Simulation summary

| formula | symmetry | case | method | tensile surface stress averaged over directions [N/m] |
|---|---|---|---|---|
| SrPt4Ag | F-43m | (110) surface, ending in half a plane of Pt over SrPt2Ag | r²SCAN | 1.0 |
| Sr$_{6}$NbO$_{8}$ (strontium niobium oxide) | Fm$\bar{3}$m | (110) surface, outermost layer half a plane of Sr, subsurface 2 O | r²SCAN | 0.3 |
| Ta$_{5}$Al$_{3}$C (tantalum aluminum carbide) | P6$_{3}$/mcm | (10$\bar{1}$0) surface, outermost layer Al, subsurface Ta | r²SCAN | 5.2 |
| YTi2Al4 | I4/mmm | (100) surface, ending in 2 Al over YTi2 | r²SCAN | 2.1 |
| PtHg$_{4}$ intermetallic | Im$\bar{3}$m | (100) surface, outermost layer half a plane of Pt, subsurface 4 Hg | r²SCAN | 0.0 |
| HfVGe (hafnium vanadium germanide) | P4/nmm | (100) surface, outermost layer HfVGe, subsurface HfVGe | r²SCAN | 2.4 |
| CdZn4Se5 | I-4m2 | (100) surface, ending in CdZn4Se5 over CdZn4Se5 | r²SCAN | 0.3 |
| rocksalt CTi(111) | Fm$\bar{3}$m | outermost layer half a plane of Ti, subsurface C | r²SCAN | -1.4 |
| Hf4CuP | P4/mcc | (100) surface, ending in half a plane of Cu over Hf | r²SCAN | 1.9 |
| AsSe$_{2}$(31$\bar{2}$) | C2/m | outermost layer Se, subsurface Se and Se | r2SCAN+rVV10 | -0.5 |
| Nb$_{5}$Si$_{3}$ (niobium silicide) | I4/mcm | (101) surface, outermost layer Nb, subsurface Si | r²SCAN | 1.4 |
| LaCuW2O8 | P-1 | (10-1) surface, ending in O over O | r²SCAN | 0.6 |
| AuIn$_{2}$ intermetallic | P2$_{1}$/m | (100) surface, outermost layer In, subsurface In and Au | r²SCAN | -0.1 |
| Hf$_{2}$Ge (hafnium germanide) | I4/mcm | (101) surface, outermost layer Hf, subsurface Ge | r²SCAN | 2.4 |
| Ge5TeSe4 | C2/m | (510) surface, ending in Ge5TeSe4 over Ge5TeSe4 | r²SCAN | -0.8 |
| SrPt$_{3}$P (strontium platinum phosphide) | P4/nmm | (100) surface, outermost layer half a plane of SrPtP, subsurface 2 Pt | r²SCAN | 1.3 |
| cubic perovskite O$_{3}$RuSr(221) | - | outermost layer half a plane of RuO$_{2}$, subsurface SrO | r²SCAN | 0.1 |
| YPd$_{2}$Si$_{2}$ (yttrium palladium silicide) | I4/mmm | (103) surface, outermost layer Pd, subsurface Si | r²SCAN | 1.1 |
| TbWC$_{2}$ (terbium tungsten carbide) | Pnma | (100) surface, outermost layer C, subsurface C and TbW | r²SCAN | -4.1 |
| B2 AlRh(111) | Pm$\bar{3}$m | outermost layer half a plane of Rh, subsurface Al | r²SCAN | 2.3 |
| MgZn2-type Re$_{2}$Sc(10$\bar{1}$1) | - | outermost layer half a plane of Re, subsurface ScRe | r²SCAN | 2.7 |
| SrCaCuGeSi2 | Fmmm | (111) surface, ending in CuSi over SrCa | r²SCAN | 0.1 |
| SrNi2B2 | Cmcm | (001) surface, ending in half a plane of Sr over B | r²SCAN | 1.0 |
| ZrCuSi$_{2}$ (zirconium copper silicide) | P4/nmm | (102) surface, outermost layer CuSi, subsurface Zr | r²SCAN | 0.2 |
| CsCl-type FeV(110) | - | outermost layer FeV, subsurface FeV | r²SCAN | 0.8 |
| B2 ZnZr(111) | - | outermost layer half a plane of Zn, subsurface Zr | r²SCAN | 1.4 |
| CN$_{2}$OSc$_{4}$(101) | I4/mmm | outermost layer half a plane of ScO, subsurface ScN | r²SCAN | 0.5 |
| Ir2Si | Pnma | (101) surface, ending in Ir over Si | r²SCAN | 2.6 |
| CaFe$_{2}$As$_{2}$ (calcium iron arsenide) | I4/mmm | (101) surface, outermost layer As, subsurface Fe | r²SCAN | 0.2 |
| SrMgZnGe2 | I-4m2 | (001) surface, ending in half a plane of Sr over Ge | r²SCAN | 1.8 |
| Gd$_{2}$Mo$_{2}$C$_{3}$ (gadolinium molybdenum carbide) | C2/m | (31$\bar{1}$) surface, outermost layer Mo, subsurface Gd$_{2}$C$_{3}$ | r²SCAN | 1.3 |
| AlCsH$_{8}$N$_{4}$(001) | P4/n | outermost layer 4 H, subsurface Cs | r2SCAN+rVV10 | 0.1 |